First-principles data

PbMo2O6 (space group P4/mmm, no. 123) by DFT (r2SCAN) => ρ 6.95 g/cm^3, crystal binding energy relative to isolated atoms 5.40 eV/atom, electronic density of states at the Fermi level N(E_F) 0.274 per eV per atom
TlCu2VS4 (space group P2, no. 3) by DFT (r2SCAN) => ρ 4.41 g/cm^3, decomposition energy (negative if stable) 0 meV atom⁻¹, crystal binding energy relative to isolated atoms 4.02 eV/atom